Calculated properties

[r²SCAN] Al2Ti5N3 (R-3m): formation energy = -1.42 eV per atom